Computed values

DFT-r2SCAN predicts that Mo3Ru5 (space group P-6m2) has a DOS within ~0.2 eV of EF of 0.883 states/eV per atom.
DFT (LDA) gives CaAu2GaGe (space group P4/nmm) a DOS within ~0.2 eV of EF of 0.406 states/eV per atom.
DFT-r2SCAN predicts that a (1 0 1)-oriented TaNi4Al5 surface (space group P4/mmm) (film thickness 11.2 Å) has a DOS within ~0.2 eV of EF of 0.455 states/eV per atom.
SOGGA predicts that the (101) surface of Y2ScCu3 (space group P4/mmm) (15.9 Å film) has a DOS within ~0.2 eV of EF of 0.765 states/eV per atom.
DFT-HSE06 gives a (1 0 0)-oriented SrRh2Sn2 surface (space group I4/mmm) (film thickness 6.6 Å) a DOS within ~0.2 eV of EF of 0.485 states/eV per atom.
TM predicts that a (1 0 0)-oriented Ca2MgRh2 surface (space group P4/mbm) (film thickness 6.9 Å) has a DOS within ~0.2 eV of EF of 0.499 states/eV per atom.
DFT-PBEsol predicts that a (110) film of Sc2PtPd (≈9-Å-thick layer) (remark: doubtful) has a DOS within ~0.2 eV of EF of 0.595 states/eV per atom.
HISS gives the (010) surface of AgCu5 (space group Amm2) (5.3 Å film) (remark: doubtful) a DOS within ~0.2 eV of EF of 0.323 states/eV per atom.